{"formula": "TiRhPtAu", "sg": "I-4m2, No. 119", "case": "Ga_Au, 1 out of 8", "xc": "rMS-RPBEl", "density of states within about 0.4 eV of the Fermi level [states/eV per atom]": 0.506}
{"formula": "PtNb2S6", "sg": "C2/m, No. 12", "case": "2D form, thickness of 2 layers", "xc": "r²SCAN+rVV10", "remark": "doubtful", "work function [eV]": 5.7}
{"formula": "HfZr2PtAu2Al3", "sg": "Amm2, No. 38", "xc": "SevenNet-0 (machine-learned potential)", "shear modulus (Hill average) [GPa]": 20.47, "Young's modulus (Hill average) [GPa]": 58.38, "Poisson's ratio (Hill average)": 0.426}
{"formula": "Si2Te", "case": "Va_Si^{0} (next to 4 Si) in a sheet, 24-atom host supercell", "xc": "r²SCAN+SOC", "remark": "doubtful", "work function [eV]": 4.6}